Relaxed structures from a DFT study of an Al vacancy near the interface of Al2O3 on Al0.25Ga0.75N(0001)

They can include metastable forms and reference structures, such as a clean host or a free molecule. Learned potentials proposed many of the starting structures, and made any amorphous part.

A periodic cell (Al70Ga56H4N75O79, charge +4, net moment 1 μB), relaxed in r2SCAN:
284
Lattice="11.4785 0 0 -0.4415 11.47 0 -0.3357 -0.4538 23.5157" pbc="T T T"
N 3.493 0.885 0
N 5.569 3.178 0.04
N 2.535 4.006 0.091
N 10.938 4.795 0.137
N 7.828 5.503 0.063
N 0.801 10.091 0.066
N 8.723 2.412 0.182
N 4.708 6.293 0.195
N 6.913 8.592 0.185
N 3.946 9.329 0.244
N 6.524 0.162 0.292
N 0.34 1.695 0.257
N 1.737 7.088 0.252
N 10.034 7.85 0.32
N 9.109 10.919 0.333
Ga 7.321 3.735 0.645
Al 5.172 1.461 0.697
Ga 2.208 2.191 0.657
Ga 4.321 4.472 0.734
Ga 1.236 5.264 0.742
Ga 2.573 10.624 0.719
Al 8.26 0.712 0.829
Ga 10.456 3.029 0.752
Ga 9.547 6.018 0.767
Ga 6.524 6.767 0.759
Al 3.487 7.578 0.819
Ga 0.352 8.341 0.812
Al 5.658 9.836 0.835
Ga 10.949 11.318 0.768
Ga 8.651 9.082 0.868
N 2.193 2.182 2.648
N 8.203 0.669 2.723
N 5.17 1.396 2.659
N 7.357 3.751 2.665
N 4.308 4.501 2.71
N 1.261 5.323 2.713
N 9.579 6.047 2.738
N 6.51 6.801 2.731
N 3.396 7.566 2.721
N 5.651 9.89 2.737
N 2.557 10.669 2.703
N 0.386 8.288 2.777
N 8.705 9.086 2.804
N 10.94 11.346 2.766
N 10.499 2.986 2.886
Ga 0.454 1.673 3.189
Al 6.468 0.174 3.314
Al 3.456 0.929 3.302
Ga 8.606 2.457 3.252
Ga 5.605 3.2 3.294
Ga 2.554 3.991 3.3
Ga 10.974 4.88 3.271
Ga 7.811 5.513 3.331
Ga 4.744 6.286 3.326
Al 1.697 7.051 3.347
Ga 3.87 9.36 3.32
Ga 0.846 10.069 3.31
Ga 9.105 10.88 3.292
Ga 10.057 7.823 3.351
Ga 6.929 8.572 3.378
Al 10.491 2.982 5.101
N 6.509 0.177 5.229
N 3.398 0.889 5.227
N 0.349 1.719 5.216
N 8.74 2.463 5.271
N 5.633 3.214 5.272
N 2.534 3.984 5.258
N 10.933 4.751 5.284
N 7.81 5.54 5.304
N 4.789 6.314 5.299
N 1.661 7.038 5.263
N 10.03 7.84 5.327
N 6.982 8.56 5.347
N 3.828 9.388 5.292
N 0.824 10.114 5.33
N 9.144 10.84 5.323
Ga 11.376 -0.082 5.455
Ga 8.257 0.685 5.875
Ga 5.158 1.432 5.879
Ga 2.121 2.204 5.92
Ga 7.396 3.741 5.887
Ga 4.307 4.511 5.867
Ga 1.228 5.248 5.904
Ga 9.593 6.023 5.887
Al 6.521 6.8 5.884
Ga 3.432 7.578 5.89
Ga 0.339 8.308 5.905
Al 8.721 9.07 5.888
Ga 5.624 9.862 5.88
Al 2.554 10.639 5.896
N 5.13 1.441 7.842
N 2.125 2.269 7.84
N 4.26 4.508 7.818
N 9.611 6.011 7.85
N 6.539 6.788 7.784
N 8.749 9.084 7.803
N 5.593 9.867 7.843
N 2.558 10.603 7.821
N 8.256 0.691 7.86
N 7.443 3.69 7.857
N 1.25 5.219 7.903
N 3.439 7.624 7.857
N 0.339 8.299 7.877
N -0.058 1.804 8.105
N 10.69 2.676 8.113
Ga 5.583 3.236 8.433
Ga 4.76 6.287 8.416
Ga 6.917 8.569 8.442
Ga 6.404 0.177 8.511
Ga 3.331 0.952 8.522
Al 2.574 3.954 8.482
Ga 7.83 5.516 8.483
Ga 1.728 7.02 8.513
Ga 10.047 7.807 8.533
Al 3.896 9.361 8.469
Al 8.529 2.379 8.555
Ga 10.982 4.98 8.617
Ga 8.85 10.773 8.613
Ga 1.078 9.828 8.685
N 4.77 6.276 10.331
N 8.777 2.459 10.365
N 5.602 3.266 10.363
N 2.656 3.965 10.392
N 7.815 5.536 10.424
N 6.942 8.703 10.367
N 3.853 9.416 10.359
N 9.232 10.866 10.438
N 6.467 0.207 10.464
N 3.359 0.886 10.484
N 10.884 4.687 10.493
N 1.697 7.02 10.475
N 10.066 7.743 10.464
N 0.857 10.022 10.539
Ga 1.277 5.19 10.946
N 0.283 1.645 10.968
Ga 7.376 3.737 10.953
Al 4.39 4.561 11.005
Ga 6.493 6.86 10.99
Ga 3.507 7.596 10.998
Al 5.593 9.905 11.02
Ga 8.261 0.676 11.128
Ga 5.117 1.519 11.055
Ga 2.141 2.238 11.149
Ga 8.737 9.061 11.056
Al 10.403 2.969 11.154
Ga 9.516 6.014 11.24
Ga 0.336 8.204 11.22
Al 2.582 10.607 11.16
Ga -0.511 11.214 11.3
H 8.381 0.583 12.643
O 7.329 3.332 12.746
O 1.163 4.997 12.742
O 6.612 7.369 12.73
O 5.322 9.927 12.744
O 4.713 2.025 12.848
O 4.761 4.763 12.752
O 3.887 7.482 12.783
O 9.076 8.937 12.845
O 10.36 3.026 12.935
O 2.58 10.767 12.925
O 1.879 2.461 13.036
O 9 6.089 13.035
O -0.241 10.647 13.033
O 0.243 7.838 13.071
Al 8.156 7.634 13.614
Al 5.686 3.374 13.658
Al 0.487 3.602 13.741
Al 5.331 8.31 13.734
Al 8.698 2.859 13.848
Al 4.018 6.036 13.817
Al 0.862 6.362 13.849
Al 4.154 10.756 13.88
Al 3.314 2.162 14.04
Al 10.575 9.141 14.043
Al 1.146 11.122 14.243
O 8.696 1.245 14.615
O -0.348 5.301 14.601
O 2.444 6.152 14.667
O 5.558 0.424 14.83
O 6.978 8.569 14.775
O 4.186 3.525 14.859
Al 9.356 5.694 14.851
O 5.128 6.783 14.92
O 4.252 9.313 14.887
O 3.119 0.647 14.998
O 9.639 7.594 14.994
O 0.448 0.784 15.079
O 6.761 2.91 15.066
O 9.053 3.951 15.121
O 0.741 9.602 15.142
O 9.472 10.183 15.15
Al 10.173 0.436 15.293
O 0.899 3.347 15.445
Al 7.064 1.07 15.468
O 7.543 5.86 15.519
Al 7.997 9.554 15.891
Al 6.524 7.233 16.041
Al 7.508 4.149 16.218
Al 4.535 0.759 16.389
Al -0.093 4.747 16.371
Al 2.383 6.363 16.439
O 7.268 11.023 16.45
Al 0.561 1.93 16.586
Al 4.348 3.865 16.611
Al 4.047 9.04 16.584
O 10.31 1.307 16.793
O 9.766 5.695 16.831
O 0.74 6.201 16.816
O 2.541 8.105 16.751
Al 0.998 9.082 16.803
Al 9.662 7.473 16.952
O 7.998 8.158 16.995
O 6.163 1.371 17.053
O 3.806 2.266 17.13
O 5.933 4.434 17.223
O 5.322 7.946 17.236
O 3.256 5.105 17.311
O 10.805 8.787 17.323
O 3.97 10.67 17.318
O -0.192 3.426 17.584
O 8.489 3.718 17.701
Al 7.157 0.32 17.972
O 1.523 1.333 18.016
Al 9.609 2.398 17.98
O 1.574 9.803 18.375
Al 9.081 5.254 18.588
O 8.488 1.125 18.684
Al 3.255 2.227 18.813
O 9.727 7.102 18.884
Al 5.073 7.581 18.958
Al 10.284 9.233 18.991
Al 1.527 -0.086 19.111
Al 5.889 4.548 19.052
O 5.903 10.721 19.112
O 8.686 10.031 19.238
Al 4.093 10.57 19.232
O -0.627 10.937 19.19
O 2.109 3.588 19.258
Al 2.921 5.228 19.253
O 4.648 5.917 19.316
O 1.673 6.563 19.344
O 3.749 8.73 19.283
Al 0.281 3.356 19.363
O 3.401 0.523 19.485
O 10.557 2.067 19.504
O 4.796 3.182 19.518
O 10.639 4.837 19.545
Al 1.95 8.364 19.53
Al 9.852 0.4 19.582
O 7.52 5.133 19.585
Al -0.179 6.579 19.717
Al 7.106 9.611 19.729
O 6.506 8.012 19.81
O 0.116 8.435 19.968
O 1.583 -0.346 21.03
O 0.532 3.506 21.248
O 3.027 5.06 21.175
O 3.993 10.531 21.2
O 9.304 0.536 21.32
O 6.708 1.974 21.25
O 3.412 2.204 21.428
Al 5.22 2.844 21.385
O 5.784 4.664 21.425
O 2.045 8.578 21.355
Al 3.189 0.376 21.522
O 8.918 3.768 21.489
Al 7.575 5.049 21.495
O 10.827 6.293 21.486
O 7.224 9.678 21.507
O 8.015 6.839 21.612
O 4.826 7.555 21.598
O 10.02 9.201 21.634
Al 0.472 9.515 21.611
Al 2.24 3.556 21.708
Al 10.579 4.466 21.684
Al 6.621 7.989 21.739
Al 8.335 2.04 21.762
Al 4.466 5.812 21.831
Al 3.673 8.917 21.883
Al 9.623 7.464 21.998
Al 8.74 10.391 22.014
H -0.044 1.242 22.748
H 1.379 6.672 22.746
H 6.199 -0.318 22.78

A periodic cell (Al70Ga56H4N75O79, charge +4, net moment 1 μB), relaxed in r2SCAN:
284
Lattice="11.4785 0 0 -0.4415 11.47 0 -0.3357 -0.4538 23.5157" pbc="T T T"
N 3.472 0.894 0.024
N 5.557 3.183 0.059
N 2.515 4.005 0.121
N 10.93 4.802 0.111
N 7.821 5.502 0.071
N 0.787 10.099 0.091
N 0.336 1.686 0.224
N 8.698 2.408 0.15
N 4.692 6.293 0.213
N 6.899 8.596 0.194
N 6.507 0.169 0.319
N 1.717 7.083 0.281
N 10.022 7.848 0.332
N 3.928 9.332 0.262
N 9.099 10.929 0.359
Al 5.151 1.468 0.72
Ga 2.172 2.19 0.697
Ga 10.445 3.022 0.718
Ga 7.321 3.73 0.665
Ga 2.558 10.632 0.744
Ga 4.303 4.47 0.76
Ga 1.203 5.255 0.784
Ga 9.546 6.004 0.786
Ga 6.517 6.765 0.769
Al 3.468 7.577 0.838
Ga 0.336 8.346 0.831
Ga 10.94 11.341 0.806
Al 8.248 0.733 0.855
Ga 8.641 9.085 0.879
Al 5.644 9.841 0.851
N 8.19 0.7 2.749
N 5.13 1.403 2.688
N 2.13 2.183 2.704
N 10.475 2.993 2.696
N 7.362 3.74 2.684
N 4.281 4.498 2.742
N 6.492 6.803 2.741
N 3.372 7.57 2.741
N 2.538 10.682 2.735
N 1.22 5.308 2.759
N 9.58 6.028 2.756
N 0.369 8.302 2.795
N 8.69 9.085 2.814
N 5.633 9.901 2.754
N 10.918 11.382 2.819
Al 6.455 0.196 3.321
Al 3.41 0.948 3.33
Ga 0.342 1.76 3.267
Ga 8.69 2.495 3.31
Ga 5.608 3.205 3.3
Ga 2.522 3.986 3.333
Ga 10.923 4.777 3.339
Ga 7.803 5.51 3.333
Ga 4.725 6.289 3.334
Ga 3.85 9.367 3.332
Ga 0.818 10.088 3.327
Ga 9.075 10.889 3.297
Al 1.664 7.044 3.359
Ga 10.04 7.809 3.352
Ga 6.913 8.577 3.382
N 6.475 0.194 5.242
N 3.345 0.916 5.296
N 0.264 1.752 5.318
N 8.737 2.486 5.284
N 5.61 3.223 5.28
N 2.503 3.963 5.334
N 10.905 4.739 5.309
N 7.788 5.553 5.306
N 4.765 6.32 5.312
N 1.643 7.047 5.279
N 10.012 7.856 5.328
N 3.806 9.404 5.312
N 9.106 10.847 5.33
N 6.959 8.572 5.356
N 0.799 10.13 5.355
Ga 11.334 -0.073 5.455
Ga 8.233 0.714 5.869
Ga 5.136 1.452 5.883
Ga 2.027 2.195 5.928
Al 10.444 3.006 5.872
Ga 7.378 3.751 5.889
Ga 4.294 4.515 5.869
Ga 1.191 5.264 5.923
Ga 9.576 6.039 5.891
Al 6.505 6.808 5.879
Ga 3.412 7.588 5.894
Ga 0.316 8.318 5.902
Al 8.702 9.08 5.886
Ga 5.608 9.878 5.884
Al 2.526 10.643 5.912
N 10.3 3.131 7.742
N 4.254 4.502 7.822
N 6.526 6.809 7.78
N 8.749 9.104 7.809
N 2.549 10.621 7.849
N 8.248 0.728 7.863
N 5.099 1.466 7.857
N 7.402 3.711 7.859
N 1.244 5.229 7.923
N 9.597 6.062 7.85
N 3.426 7.638 7.868
N 0.332 8.31 7.882
N 5.587 9.897 7.854
N 1.943 2.228 8.118
Ga 5.609 3.257 8.441
Ga 4.761 6.307 8.405
Ga 6.916 8.589 8.422
Ga 6.434 0.215 8.505
Al 8.7 2.471 8.451
Al 2.596 4.066 8.531
Ga 10.896 4.796 8.497
Ga 7.832 5.527 8.456
Ga 1.704 7.015 8.502
Ga 10.043 7.798 8.526
Al 3.903 9.363 8.476
Ga 3.417 0.893 8.599
Ga 8.848 10.809 8.568
Ga 1.074 9.815 8.685
N 0.709 2.02 8.771
N 0.602 2.101 10.032
N 8.803 2.451 10.323
N 4.804 6.311 10.321
N 5.625 3.276 10.372
N 2.739 4.07 10.409
N 7.83 5.54 10.411
N 6.941 8.717 10.353
N 3.862 9.433 10.368
N 9.243 10.881 10.419
N 6.49 0.218 10.466
N 3.403 0.882 10.527
N 10.906 4.744 10.465
N 1.728 7.036 10.472
N 10.077 7.768 10.467
N 0.888 10.009 10.554
Ga 7.419 3.727 10.923
Ga 1.269 5.22 10.928
Al 10.442 3.011 10.973
Al 4.464 4.611 11.009
Ga 6.523 6.866 10.978
Ga 3.532 7.606 11
Ga 8.703 9.03 11.047
Al 5.606 9.92 11.017
Ga 8.277 0.726 11.106
Ga 5.179 1.533 11.079
Ga 2.302 2.341 11.117
Ga 9.538 6.01 11.21
Ga 0.355 8.13 11.234
Al 2.604 10.603 11.198
Ga 10.873 10.853 11.342
H 8.424 0.567 12.615
O 7.352 3.272 12.719
O 1.219 4.984 12.728
O 6.644 7.388 12.715
O 5.343 9.931 12.742
O 4.703 2.038 12.848
O 10.451 2.913 12.774
O 4.834 4.78 12.752
O 3.922 7.481 12.781
O 9.104 8.952 12.834
O 1.865 2.405 12.944
O 9.017 6.096 13.011
O 2.592 10.745 12.957
O 0.27 7.815 13.088
O -0.233 10.637 13.07
Al 8.183 7.635 13.606
Al 8.774 2.803 13.745
Al 5.703 3.368 13.652
Al 0.496 3.583 13.68
Al 5.362 8.307 13.735
Al 4.056 6.03 13.814
Al 0.892 6.329 13.863
Al 4.182 10.741 13.885
Al 3.291 2.177 14.034
Al 10.594 9.094 14.099
Al 1.178 11.117 14.276
O -0.346 5.238 14.538
O 8.705 1.231 14.594
O 2.485 6.146 14.65
O 5.556 0.428 14.829
O 4.159 3.55 14.834
Al 9.365 5.663 14.816
O 7.004 8.564 14.769
O 5.16 6.782 14.918
O 4.283 9.307 14.893
O 3.105 0.671 15.003
O 9.05 3.913 15.024
O 9.673 7.58 14.975
O 0.448 0.765 15.068
O 6.72 2.902 15.075
O 0.753 9.589 15.15
O 9.484 10.164 15.164
Al 10.174 0.42 15.294
O 0.931 3.314 15.383
Al 7.068 1.077 15.463
O 7.566 5.845 15.492
Al 8.004 9.545 15.902
Al 6.549 7.219 16.042
Al 7.512 4.132 16.179
Al -0.068 4.736 16.328
Al 4.542 0.765 16.394
Al 2.412 6.372 16.418
O 7.276 11.021 16.443
Al 0.578 1.923 16.567
Al 4.351 3.873 16.593
Al 4.071 9.043 16.593
O 0.743 6.234 16.688
O 2.566 8.107 16.747
O 10.32 1.311 16.774
O 9.789 5.662 16.777
Al 1.013 9.059 16.811
Al 9.686 7.441 16.942
O 8.019 8.129 16.977
O 6.172 1.363 17.054
O 3.819 2.274 17.12
O 5.939 4.443 17.205
O 5.344 7.946 17.238
O 3.251 5.106 17.297
O 10.813 8.772 17.314
O 3.973 10.674 17.319
O -0.153 3.427 17.547
O 8.503 3.709 17.655
Al 7.163 0.311 17.973
O 1.538 1.317 17.99
Al 9.618 2.391 17.963
O 1.57 9.792 18.378
Al 9.082 5.236 18.569
O 8.499 1.123 18.671
Al 3.261 2.232 18.806
O 9.725 7.064 18.841
Al 5.885 4.551 19.039
Al 5.073 7.583 18.962
Al 10.292 9.248 18.973
Al 1.534 -0.086 19.107
O 5.906 10.719 19.117
O 2.11 3.588 19.23
O 8.686 10.022 19.216
Al 4.092 10.572 19.247
O -0.625 10.945 19.177
Al 0.29 3.364 19.349
Al 2.919 5.223 19.254
O 4.643 5.919 19.302
O 1.656 6.558 19.314
O 3.744 8.73 19.281
O 3.399 0.527 19.486
O 10.571 2.069 19.477
O 4.786 3.191 19.511
O 10.643 4.828 19.514
Al 1.939 8.359 19.54
Al 9.856 0.406 19.583
O 7.52 5.119 19.569
Al -0.197 6.573 19.714
Al 7.112 9.613 19.744
O 6.498 8.019 19.822
O 0.096 8.428 19.962
O 1.576 -0.349 21.031
O 6.686 1.973 21.227
O 0.534 3.517 21.233
O 3.019 5.057 21.177
O 3.975 10.529 21.211
O 9.296 0.535 21.308
O 3.401 2.21 21.437
Al 5.208 2.851 21.388
O 5.775 4.671 21.426
O 2.028 8.572 21.36
Al 3.175 0.382 21.543
O 8.91 3.764 21.473
Al 7.57 5.047 21.498
O 10.803 6.29 21.469
O 7.233 9.679 21.518
O 8.005 6.84 21.613
O 4.811 7.555 21.607
O 10.017 9.206 21.65
Al 0.459 9.519 21.632
Al 2.229 3.559 21.743
Al 10.573 4.461 21.692
Al 8.309 2.038 21.758
Al 6.611 7.993 21.753
Al 4.454 5.811 21.852
Al 3.656 8.915 21.902
Al 9.612 7.463 22.013
Al 8.741 10.403 22.04
H -0.008 1.193 22.716
H 6.187 -0.302 22.807
H 1.353 6.651 22.775

A periodic cell (Al70Ga56H4N75O79, charge +1), relaxed in r2SCAN:
284
Lattice="11.4785 0 0 -0.4415 11.47 0 -0.3357 -0.4538 23.5157" pbc="T T T"
N 3.482 0.882 0.031
N 5.573 3.173 0.04
N 8.714 2.394 0.146
N 2.523 3.991 0.133
N 10.938 4.793 0.103
N 7.834 5.492 0.064
N 0.795 10.084 0.059
N 0.35 1.677 0.203
N 4.706 6.286 0.2
N 6.914 8.589 0.188
N 6.529 0.157 0.312
N 1.73 7.08 0.272
N 10.034 7.842 0.327
N 3.942 9.324 0.256
N 9.106 10.916 0.324
Al 5.175 1.454 0.713
Ga 2.173 2.172 0.719
Ga 10.463 3.006 0.729
Ga 7.342 3.716 0.675
Ga 2.556 10.609 0.747
Ga 4.323 4.462 0.752
Ga 1.207 5.256 0.78
Ga 9.56 5.998 0.796
Ga 6.533 6.759 0.774
Al 3.482 7.568 0.837
Ga 0.346 8.347 0.844
Ga 10.946 11.326 0.786
Al 8.276 0.714 0.869
Ga 8.658 9.087 0.892
Al 5.659 9.831 0.856
N 5.17 1.386 2.666
N 2.133 2.159 2.741
N 10.499 2.965 2.693
N 7.384 3.722 2.679
N 4.312 4.486 2.723
N 1.225 5.308 2.741
N 6.513 6.79 2.735
N 3.389 7.551 2.731
N 5.648 9.886 2.748
N 2.536 10.651 2.72
N 10.931 11.351 2.735
N 8.231 0.673 2.752
N 9.597 6.006 2.752
N 0.382 8.303 2.792
N 8.711 9.081 2.814
Al 6.5 0.174 3.332
Al 3.455 0.903 3.284
Ga 0.305 1.667 3.315
Ga 8.714 2.47 3.336
Ga 5.633 3.189 3.31
Ga 2.541 4.005 3.288
Ga 4.747 6.281 3.344
Ga 3.861 9.351 3.34
Ga 10.936 4.746 3.358
Ga 7.822 5.494 3.352
Al 1.671 7.044 3.364
Ga 10.055 7.795 3.369
Ga 6.939 8.57 3.396
Ga 0.788 10.108 3.39
Ga 9.149 10.878 3.379
N 6.513 0.172 5.239
N 3.414 0.873 5.237
N 0.273 1.671 5.332
N 8.769 2.466 5.286
N 5.635 3.206 5.278
N 2.534 3.983 5.289
N 10.927 4.703 5.308
N 7.802 5.532 5.31
N 4.784 6.303 5.31
N 1.658 7.026 5.267
N 10.023 7.825 5.321
N 3.825 9.381 5.302
N 9.156 10.822 5.338
N 6.971 8.551 5.351
N 0.807 10.12 5.351
Ga 2.076 2.174 5.545
Ga 8.286 0.681 5.911
Ga 5.188 1.428 5.89
Al 10.479 2.968 5.948
Ga 7.418 3.722 5.923
Ga 4.325 4.5 5.884
Ga 1.193 5.258 5.943
Ga 9.598 6.011 5.918
Al 6.525 6.795 5.905
Ga 3.419 7.569 5.907
Ga 0.328 8.307 5.923
Al 8.718 9.064 5.918
Ga 5.625 9.859 5.908
Al 2.532 10.614 5.912
Ga 10.908 11.329 6.05
N 5.166 1.444 7.849
N 10.408 3.027 7.786
N 4.265 4.486 7.83
N 6.532 6.805 7.794
N 8.744 9.088 7.809
N 2.52 10.612 7.824
N 8.331 0.697 7.87
N 7.423 3.684 7.877
N 1.241 5.246 7.92
N 9.609 6.024 7.857
N 3.423 7.614 7.863
N 0.332 8.311 7.871
N 5.568 9.881 7.86
N 1.85 2.304 8.099
N 0.837 1.785 8.341
Ga 4.773 6.313 8.421
Ga 6.961 8.62 8.443
Ga 9.283 10.873 8.44
Ga 6.563 0.174 8.509
Al 8.793 2.449 8.473
Ga 5.638 3.24 8.466
Ga 10.881 4.707 8.517
Ga 7.844 5.513 8.469
Ga 1.664 7.079 8.519
Ga 10.039 7.785 8.505
Al 3.851 9.347 8.475
Ga 0.718 10.103 8.518
Ga 3.591 0.736 8.631
Al 2.602 4.166 8.562
N 4.767 6.281 10.337
N 8.792 2.462 10.358
N 5.612 3.275 10.393
N 2.657 3.987 10.413
N 7.812 5.537 10.419
N 10.061 7.757 10.447
N 6.94 8.707 10.373
N 3.851 9.42 10.363
N 9.265 10.882 10.383
N 6.479 0.208 10.461
N 3.395 0.898 10.51
N 10.874 4.699 10.486
N 1.69 7.035 10.482
N 0.839 10.057 10.473
N 0.331 1.673 10.76
Ga 7.429 3.713 10.93
Ga 1.21 5.212 10.921
Ga 8.328 0.673 11.046
Al 4.401 4.569 11.019
Ga 6.511 6.871 10.966
Ga 3.491 7.598 10.988
Ga 8.762 9.119 10.985
Al 5.599 9.913 11.005
Ga 5.17 1.525 11.078
Ga 2.077 2.23 11.138
Al 10.483 2.918 11.068
Ga 0.326 8.265 11.149
Al 2.539 10.586 11.126
Ga -0.044 -0.148 11.218
Ga 9.54 6.009 11.186
H 8.377 0.578 12.578
O 1.176 5.007 12.74
O 6.589 7.363 12.725
O 5.311 9.925 12.736
O 7.352 3.367 12.761
O 4.758 4.776 12.767
O 3.864 7.482 12.786
O 9.064 8.968 12.809
O 4.766 2.029 12.873
O 10.4 3.033 12.905
O 2.577 10.78 12.905
O 1.932 2.476 13.049
O 8.995 6.118 13.012
O 0.236 7.876 13.042
O -0.236 10.687 13.002
Al 8.15 7.662 13.556
Al 5.718 3.404 13.653
Al 0.527 3.571 13.687
Al 5.314 8.31 13.709
Al 8.778 2.879 13.777
Al 3.992 6.041 13.822
Al 0.846 6.389 13.803
Al 4.149 10.761 13.863
Al 3.358 2.172 14.03
Al 10.569 9.185 13.956
Al 1.14 11.138 14.195
O 8.704 1.288 14.609
O -0.358 5.384 14.618
O 2.412 6.176 14.677
O 5.577 0.404 14.831
Al 9.338 5.721 14.802
O 6.967 8.577 14.758
O 4.181 3.554 14.862
O 5.108 6.793 14.923
O 4.233 9.316 14.877
O 3.145 0.656 14.987
O 9.601 7.619 14.986
O 0.46 0.807 15.062
O 6.718 2.924 15.102
O 9.045 3.971 15.088
O 0.761 9.639 15.136
O 9.481 10.202 15.118
Al 10.18 0.454 15.254
Al 7.071 1.097 15.45
O 0.854 3.369 15.422
O 7.526 5.863 15.528
Al 8.009 9.559 15.85
Al 6.516 7.247 16.018
Al 7.514 4.154 16.204
Al -0.123 4.751 16.346
Al 4.544 0.752 16.373
Al 2.355 6.35 16.448
O 7.287 11.028 16.426
Al 0.555 1.939 16.562
Al 4.366 3.87 16.607
Al 4.03 9.032 16.568
O 10.314 1.293 16.779
O 9.744 5.709 16.837
O 2.52 8.099 16.758
Al 0.995 9.114 16.789
O 0.741 6.141 16.913
Al 9.647 7.488 16.918
O 7.988 8.184 16.987
O 6.165 1.355 17.054
O 3.819 2.267 17.124
O 5.941 4.436 17.244
O 5.313 7.95 17.231
O 3.275 5.115 17.309
O 10.809 8.786 17.31
O 3.965 10.664 17.312
O -0.21 3.419 17.568
O 8.495 3.712 17.689
Al 7.171 0.301 17.951
O 1.521 1.33 17.998
Al 9.617 2.392 17.963
O 1.577 9.812 18.372
Al 9.078 5.259 18.573
O 8.494 1.118 18.667
Al 3.249 2.229 18.798
O 9.726 7.13 18.885
Al 5.068 7.582 18.951
Al 10.274 9.207 18.986
Al 1.521 -0.082 19.106
Al 5.888 4.55 19.066
O 5.904 10.714 19.101
O 2.101 3.591 19.221
O 8.68 10.025 19.221
Al 4.089 10.576 19.225
O -0.631 10.923 19.185
Al 0.278 3.365 19.346
Al 2.923 5.218 19.254
O 4.645 5.922 19.327
O 3.749 8.736 19.281
O 1.691 6.564 19.374
O 3.397 0.529 19.481
O 10.567 2.059 19.492
O 4.776 3.192 19.525
O 10.637 4.845 19.524
Al 1.952 8.369 19.531
Al 9.851 0.393 19.571
O 7.524 5.134 19.584
Al -0.175 6.581 19.701
Al 7.105 9.602 19.724
O 6.499 8.006 19.809
O 0.125 8.436 19.96
O 1.577 -0.343 21.029
O 6.698 1.979 21.217
O 0.54 3.519 21.23
O 3.033 5.033 21.186
O 3.984 10.536 21.206
O 9.29 0.526 21.297
O 3.399 2.2 21.443
Al 5.213 2.844 21.4
O 5.785 4.667 21.419
O 2.048 8.588 21.354
Al 3.177 0.376 21.547
O 8.919 3.761 21.471
Al 7.581 5.044 21.51
O 10.823 6.295 21.469
O 7.221 9.674 21.5
O 8.013 6.839 21.612
O 4.82 7.555 21.603
O 10.013 9.194 21.619
Al 0.468 9.512 21.619
Al 10.58 4.467 21.69
Al 8.32 2.031 21.758
Al 2.231 3.547 21.756
Al 4.463 5.809 21.841
Al 6.619 7.988 21.752
Al 3.67 8.92 21.901
Al 9.623 7.458 22.011
Al 8.736 10.39 22.018
H 0.02 1.204 22.695
H 6.222 -0.32 22.801
H 1.359 6.657 22.767
